* Li3NpO4 (space group Fmmm): r²SCAN magnetic moment 0.25 μB/atom
* KNaMnCl6 (space group C2), spins parallel: r²SCAN magnetic moment 0.33 μB/atom
* Cs2NaCrF6 (space group Fm-3m): B1WC magnetic moment 0.30 μB/atom
* RbIn2TiCl6 (space group R3), +1.5% biaxial strain in the (0001) plane: PBEsol magnetic moment 0.10 μB/atom